* Hg<sub>3</sub>TeSe<sub>2</sub> (Cmc2<sub>1</sub>), -2% uniaxial strain along [001]: Stillinger-Weber (force field) E(ε) − E(0) 2.008 meV atom⁻¹, axial stress under uniaxial loading (tensile positive) -1.055 GPa
* NaCa<sub>2</sub>Ga<sub>4</sub> (Immm), -2.25% biaxial strain in the (100) plane, other dimensions held: DFT (r2SCAN) (remark: doubtful) E(ε) − E(0) 10.51 meV atom⁻¹
* Nb<sub>2</sub>V<sub>3</sub>Mo (R-3m), -1% biaxial strain in the (0001) plane: r2SCAN+SOC E(ε) − E(0) 2.816 meV atom⁻¹, average in-plane stress (tensile positive) -2.903 GPa
* LiMgIr<sub>4</sub>Sn<sub>4</sub> (Pmm2), +1.5% biaxial strain in the (001) plane, other dimensions held: PET-MAD-S 1.6 (machine-learned potential) E(ε) − E(0) 7.069 meV atom⁻¹, average in-plane stress (tensile positive) 3.919 GPa
* stannite Cu<sub>2</sub>HgSnS<sub>4</sub>, -1% biaxial strain in the (001) plane: PET-OMat-S (machine-learned potential) E(ε) − E(0) 0.908 meV atom⁻¹, average in-plane stress (tensile positive) -0.689 GPa
* RuRh<sub>4</sub>Ni<sub>5</sub> (P3m1), +2.25% biaxial strain in the (0001) plane, other dimensions held: DFT (r2SCAN) (remark: doubtful) E(ε) − E(0) 20.36 meV atom⁻¹
* Sr<sub>4</sub>Hf<sub>3</sub>O<sub>10</sub> (I4/mmm), -0.5% biaxial strain in the (110) plane: MACE-MPA-0 (machine-learned potential) E(ε) − E(0) 0.632 meV atom⁻¹, average in-plane stress (tensile positive) -1.383 GPa
* Ga<sub>2</sub>Al<sub>5</sub>P<sub>7</sub> (R3m), -2% uniaxial strain along [11-20]: SevenNet-l3i5+D3(BJ) (machine-learned potential) E(ε) − E(0) 2.862 meV atom⁻¹, axial stress under uniaxial loading (tensile positive) -2.265 GPa